Calculated properties

When Bi₆O₈S in No. 148 is calculated with DFT (r2SCAN), the average Bader volume per Bi atom is 22.8 Å3, the average Bader volume per O atom is 14.3 Å3 and the average Bader volume per S atom is 29.4 Å3.
We ran r²SCAN+rVV10 on AtPoSc in No. 59 and found that its average Bader volume per Sc atom is 12.3 Å3, its average Bader volume per Po atom is 45.4 Å3 and its average Bader volume per At atom is 50.5 Å3.
We ran DFT (r2SCAN) on Y2GaS in Cmcm and found that its average Bader volume per Y atom is 16.7 Å3, its average Bader volume per Ga atom is 28.0 Å3 and its average Bader volume per S atom is 28.6 Å3.
When BaSb₃Zn₃ in No. 148 is calculated with r²SCAN+rVV10, the average Bader volume per Ba atom is 29.4 Å3, the average Bader volume per Zn atom is 17.8 Å3 and the average Bader volume per Sb atom is 40.1 Å3.
When MgAgSb (magnesium silver antimonide) in No. 216 is calculated with DFT (r2SCAN), the average Bader volume per Mg atom is 7.4 Å3, the average Bader volume per Ag atom is 25.3 Å3 and the average Bader volume per Sb atom is 41.0 Å3.
We ran DFT (r2SCAN) on AsAuSb in No. 198 and found that its average Bader volume per Au atom is 22.4 Å3, its average Bader volume per Sb atom is 24.3 Å3 and its average Bader volume per As atom is 21.7 Å3.
When AsHS₄Tl₂ in No. 1 is calculated with r²SCAN+rVV10, the average Bader volume per Tl atom is 29.7 Å3, the average Bader volume per As atom is 14.5 Å3, the average Bader volume per H atom is 5.4 Å3 and the average Bader volume per S atom is 28.1 Å3.
When Mn3In2F8 in C2/m is calculated with r²SCAN+U+rVV10, the average Bader volume per Mn atom is 10.1 Å3, the average Bader volume per In atom is 35.4 Å3 and the average Bader volume per F atom is 15.9 Å3.
When YCo6Sn6 in P6/mmm is calculated with DFT (r2SCAN), the average Bader volume per Y atom is 15.0 Å3, the average Bader volume per Co atom is 13.5 Å3 and the average Bader volume per Sn atom is 20.3 Å3.
When Hf₂ScZn in No. 139 is calculated with DFT (r2SCAN), the average Bader volume per Sc atom is 12.1 Å3, the average Bader volume per Hf atom is 23.7 Å3 and the average Bader volume per Zn atom is 22.2 Å3.
When Ag₂MgPd₅ in No. 139 is calculated with DFT (r2SCAN), the average Bader volume per Mg atom is 5.4 Å3, the average Bader volume per Pd atom is 17.6 Å3 and the average Bader volume per Ag atom is 15.6 Å3.
When AlSc₂Zr₅ in No. 38 is calculated with DFT (r2SCAN), the average Bader volume per Sc atom is 13.6 Å3, the average Bader volume per Zr atom is 25.3 Å3 and the average Bader volume per Al atom is 26.9 Å3.
When CuFe₂NNi in No. 123 is calculated with DFT (r2SCAN), the average Bader volume per Fe atom is 10.5 Å3, the average Bader volume per Ni atom is 11.0 Å3, the average Bader volume per Cu atom is 13.4 Å3 and the average Bader volume per N atom is 8.1 Å3.
When BGe₆Ta₁₀ in No. 162 is calculated with DFT (r2SCAN), the average Bader volume per Ta atom is 14.9 Å3, the average Bader volume per Ge atom is 17.9 Å3 and the average Bader volume per B atom is 12.0 Å3.
When PPbS₄Tl in No. 11 is calculated with r²SCAN+rVV10, the average Bader volume per Tl atom is 30.0 Å3, the average Bader volume per Pb atom is 23.4 Å3, the average Bader volume per P atom is 9.8 Å3 and the average Bader volume per S atom is 27.9 Å3.
When Sc6Mg2Fe in Amm2 is calculated with DFT (r2SCAN), the average Bader volume per Sc atom is 18.1 Å3, the average Bader volume per Mg atom is 33.1 Å3 and the average Bader volume per Fe atom is 33.8 Å3.
When AgF₅Se in No. 62 is calculated with r²SCAN+rVV10, the average Bader volume per Ag atom is 17.9 Å3, the average Bader volume per Se atom is 11.6 Å3 and the average Bader volume per F atom is 12.9 Å3.
We ran DFT (r2SCAN) on O₆PtRbW in No. 74 and found that its average Bader volume per Rb atom is 28.6 Å3, its average Bader volume per Pt atom is 11.6 Å3, its average Bader volume per W atom is 8.6 Å3 and its average Bader volume per O atom is 13.9 Å3.
When CsTlHI3 in Cmcm is calculated with r²SCAN+rVV10, the average Bader volume per Cs atom is 41.1 Å3, the average Bader volume per Tl atom is 34.9 Å3, the average Bader volume per H atom is 5.6 Å3 and the average Bader volume per I atom is 56.8 Å3.
When Ce₃LiNa₄O₈ in No. 166 is calculated with r²SCAN+U, the average Bader volume per Na atom is 8.7 Å3, the average Bader volume per Li atom is 3.9 Å3, the average Bader volume per Ce atom is 16.4 Å3 and the average Bader volume per O atom is 17.6 Å3.
When AuCa₂Ge₃ in No. 70 is calculated with DFT (r2SCAN), the average Bader volume per Ca atom is 14.6 Å3, the average Bader volume per Au atom is 30.2 Å3 and the average Bader volume per Ge atom is 25.5 Å3.
When O₅OsSr₂ in No. 62 is calculated with DFT (r2SCAN), the average Bader volume per Sr atom is 16.2 Å3, the average Bader volume per Os atom is 9.8 Å3 and the average Bader volume per O atom is 13.2 Å3.
We ran DFT (r2SCAN) on Ti6Rh5Pd in Immm and found that its average Bader volume per Ti atom is 9.8 Å3, its average Bader volume per Rh atom is 20.0 Å3 and its average Bader volume per Pd atom is 19.3 Å3.
When K2PbCl4 in Pbam is calculated with r²SCAN+rVV10, the average Bader volume per K atom is 20.9 Å3, the average Bader volume per Pb atom is 24.4 Å3 and the average Bader volume per Cl atom is 34.7 Å3.
When AuSiY in No. 194 is calculated with DFT (r2SCAN), the average Bader volume per Y atom is 15.4 Å3, the average Bader volume per Au atom is 27.1 Å3 and the average Bader volume per Si atom is 19.6 Å3.
We ran DFT (r2SCAN) on C₃Mo₄Si₃Y₂ in No. 15 and found that its average Bader volume per Y atom is 13.7 Å3, its average Bader volume per Mo atom is 13.7 Å3, its average Bader volume per Si atom is 18.4 Å3 and its average Bader volume per C atom is 10.7 Å3.
We ran r²SCAN+rVV10 on Tl3Bi2InSe6 in C2/m and found that its average Bader volume per Tl atom is 30.3 Å3, its average Bader volume per Bi atom is 23.9 Å3, its average Bader volume per In atom is 17.3 Å3 and its average Bader volume per Se atom is 31.1 Å3.
We ran DFT (r2SCAN) on AgS₃SrY in No. 63 and found that its average Bader volume per Ag atom is 18.9 Å3, its average Bader volume per Sr atom is 19.2 Å3, its average Bader volume per Y atom is 14.4 Å3 and its average Bader volume per S atom is 28.7 Å3.
When Tl2TiF6 in P-3m1 is calculated with DFT (r2SCAN), the average Bader volume per Tl atom is 26.8 Å3, the average Bader volume per Ti atom is 6.5 Å3 and the average Bader volume per F atom is 14.2 Å3.
We ran r²SCAN+rVV10 on As₂CaLa₂ in No. 127 and found that its average Bader volume per Ca atom is 16.1 Å3, its average Bader volume per La atom is 25.1 Å3 and its average Bader volume per As atom is 33.1 Å3.
When TiPd6Cu5 in Cmmm is calculated with DFT (r2SCAN), the average Bader volume per Ti atom is 9.1 Å3, the average Bader volume per Pd atom is 16.1 Å3 and the average Bader volume per Cu atom is 11.3 Å3.
When O₆PaTaV in No. 163 is calculated with r²SCAN+U, the average Bader volume per Pa atom is 15.8 Å3, the average Bader volume per Ta atom is 9.1 Å3, the average Bader volume per V atom is 11.3 Å3 and the average Bader volume per O atom is 13.2 Å3.